The (1 0 0) facet of ZrRhCuSi₂ (space group I4̄m2) (d_slab = 7.5 Å) was studied in HISS, where its work function φ equals 4.48 eV.